| formula | space group | system | method | V/N [Å^3/atom] |
|---|---|---|---|---|
| Cu3AgCo | #44 | uniaxial strain ε = -1% along [010] | MACE-MPA-0 (machine-learned potential) | 13.1 |
| ordered Hg0.5Zn0.5S | #156 | - | Stillinger-Weber (force field) | 22.3 |